Calculated properties

monoclinic MoZrTi2S8 (P2/m), -1.5% uniaxial deformation along [100] by DFT-HSE06 → calculated VBM–CBM gap 0.00 eV
trigonal Al2NiCo2Ru (P3m1) by PBEsol+DMFT → calculated VBM–CBM gap 0.00 eV
Sn6GeSi5 (P3m1), -0.75% biaxial strain in the (11-20) plane by DFT-r2SCAN → calculated VBM–CBM gap 0.00 eV
cubic CdAg7 (Fm-3m), in the unit cell of Ag7In by SCAN+rVV10 → calculated VBM–CBM gap 0.00 eV